Simulation summary

We ran r2SCAN+rVV10 on the reaction Ru(dmbd)(CO)3 → Ru(dmbd)(CO)2* + CO (Ru(dmbd)(CO)3 = tricarbonyl(2,3-dimethylbutadiene)ruthenium) at a full inhibitor layer of bis(dimethylamino)dimethylsilane (bound by SiMe2(NMe2)2 + H* → SiC4H12N* + C2H7N; 0.7 per nm²) on model SiOCH: methylated a-SiO₂, 2.8 Si-CH₃ nm⁻², 1.4 OH nm⁻² (1.45 nm² surface unit cell) (remark: not checked against measurements; from a constrained structure, not a true saddle; one patch of a glass that a learned potential made; the constraint may raise the top; the slab may have a lower form; the true top may be higher) and found that its transition-state energy referenced to the reactants at infinite separation is 2.27 eV, its activation energy from the adsorbed state is 2.88 eV and its TS energy on the inhibited surface relative to that on the uninhibited surface, each at its best site is 1.33 eV.
We ran rev-vdW-DF2//r2SCAN+rVV10 on the reaction [C3H6Cl2Si]H* + RuO4 → [C3H6Cl2Si]ORuO2(OH)* at a full inhibitor layer of trichloro(propyl)silane (bound by Si(nPr)Cl3 + H* → SiC3H7Cl2* + HCl; 2.6 per nm²) on amorphous Si₃N₄ with 4.3 NH₂ and 4.3 NH per 100 Å² of surface (1.16 nm² surface unit cell) (remark: not checked against measurements; its edge-sharing tetrahedra may be unusually reactive; one patch of a glass that a learned potential made; the slab has a lower form) and found that its transition-state energy referenced to the reactants at infinite separation is 0.78 eV, its activation energy from the adsorbed state is 1.13 eV and its ΔEr for forming the adsorbed products from the non-interacting reactants is -0.63 eV.
We ran rev-vdW-DF2//r2SCAN+rVV10 on the reaction HfCpCl3 → C5H4Cl3Hf* + H* (by C-H scission; HfCpCl3 = trichloro(cyclopentadienyl)hafnium) at a full inhibitor layer of acetylacetone (enol) (bound by Hacac → C5H7O2* + ½ H2; 2.5 per nm²) on clean ruthenium (0001) surface (1.57 nm² surface unit cell) (remark: not checked against measurements; the inhibitors move aside, over an unknown barrier) and found that its transition-state energy referenced to the reactants at infinite separation is 0.13 eV, its activation energy from the adsorbed state is 0.77 eV, its TS energy on the inhibited surface relative to that on the uninhibited surface, each at its best site is 2.11 eV and its ΔEr for forming the adsorbed products from the non-interacting reactants is -0.77 eV.